Task: estimate the r2SCAN+rVV10 result for a loss peak (mostly the Si-H stretch of SiH2 bonded to two Si; the higher in wavenumber of 2 such) in the infrared difference spectrum (after less before, reacting groups only, field normal to the surface, 20 cm-1 line width) of the step H* + H* → H2(g) (with both atoms from the first of two neighbouring top atoms that aren't dimerised (SiH-H and GeH-H); each site atom also has an outer H) on H/Si(001)-(2×1) (slab model with a cell area of 2.4 nm²) (remark: not checked against measurements; this method's intensities are noisy on Si and Ge, and weak ones by twofold or more; the product may have lower forms).
Answer: per-cell reduction in infrared intensity IIR, from peak height as a single-line equivalent 10 km/mol

Task: estimate the r2SCAN+rVV10 result for a loss peak (mostly the O-H stretch of weakly hydrogen-bonded OH bonded to Si; the higher in wavenumber of 2 such) in the infrared difference spectrum (after less before, reacting groups only, field normal to the surface, 20 cm-1 line width) of the step O-MoCl4* + H2O → O-MoCl3(OH)* + HCl (earlier: MoCl5 binds at O-H and loses Cl as HCl) on hydroxylated (101) face of α-cristobalite SiO₂ with 4.9 OH nm⁻² present as single silanols (slab model with a cell area of 1.6 nm²) (remark: not checked against measurements; the product may have lower forms).
Answer: per-cell reduction in infrared intensity IIR, from peak height as a single-line equivalent 9.3 km/mol

Q: What does r2SCAN+rVV10 give for a loss peak (mostly the O-H stretch of OH bonded to Ge) in the infrared difference spectrum (after less before, reacting groups only, field normal to the surface, 20 cm-1 line width) of the step O-H* + Hf(NMe2)4 → O-Hf(NMe2)3* + HNMe2 on Ge(100)-(2×1) surface made up of H–Ge–Ge–OH dimers with all OH groups on one side of the row (slab model with a cell area of 1.3 nm²) (remark: not checked against measurements; this method's intensities are noisy on Si and Ge, and weak ones by twofold or more; the product may have lower forms)?
A: The per-cell reduction in infrared intensity IIR, from peak height as a single-line equivalent is 40 km/mol.

Task: estimate the r2SCAN+rVV10 result for a loss peak (mostly the bend of OH bonded to two Hf) in the infrared difference spectrum (after less before, reacting groups only, field normal to the surface, 20 cm-1 line width) of the step O-H* + HfCl4 → O-HfCl3* + HCl on hydroxyl-terminated monoclinic HfO₂(1̄11) with 2.3 terminal and 2.3 bridged OH per nm² (slab model with a cell area of 1.3 nm²) (remark: not checked against measurements; the product may have lower forms).
Answer: per-cell reduction in infrared intensity IIR, from peak height as a single-line equivalent 1.8 km/mol

Q: What does r2SCAN+rVV10 give for a loss peak (mostly the bend of NH bonded to two Si) in the infrared difference spectrum (after less before, reacting groups only, field normal to the surface, 20 cm-1 line width) of the step N-H* + SiH3(NiPr2) → N-SiH3* + HNiPr2 on β-Si3N4(0001) with 6.0 NH2 and 6.0 NH per nm² (1.5 nm² cell) (remark: not checked against measurements; the product may have lower forms)?
A: The per-cell reduction in infrared intensity IIR, from peak height as a single-line equivalent is 1.3 km/mol.

Q: What does r2SCAN+rVV10 give for a loss peak (mostly the O-H stretch of OH bonded to two Al; the higher in wavenumber of 2 such) in the infrared difference spectrum (after less before, reacting groups only, field normal to the surface, 20 cm-1 line width) of the step O-H* + MoCl5 → O-MoCl4* + HCl on hydroxylated α-Al2O3(0001), with 15.3 bridging OH per nm² (1.4 nm² cell) (remark: not checked against measurements; the product may have lower forms)?
A: The per-cell reduction in infrared intensity IIR, from peak height as a single-line equivalent is 36 km/mol.